Computed values

In3GaTe2Se2 (space group P3m1, no. 156), +1.6% equibiaxial strain in (0001), other strain components zero / PBE+D3(BJ) / average nearest-neighbor distance ⟨dNN⟩: 2.725 Å / shortest bond length from In to its first coordination sphere: 2.648 Å / longest In bond length in the first coordination shell: 2.832 Å
ZnIn5 (space group R32, no. 155), +1% equibiaxial strain in (0001), other strain components zero / DFT (r2SCAN) / average nearest-neighbor distance ⟨dNN⟩: 3.265 Å / shortest bond length from In to its first coordination sphere: 3.246 Å / longest In bond length in the first coordination shell: 3.360 Å